DFT results

formula & space group & method & remark & result \\
\hline
Mg6As3Bi & R-3m & DFT (PBEsol) & without LO-TO splitting & top zone-centre optical mode 330 1/cm \\
anatase hafnia & I4$_{1}$/amd, No. 141 & DFT (PBEsol) & doubtful: it includes the strain energy of another functional's geometry & energy relative to the fluorite phase -24.44 meV per atom \\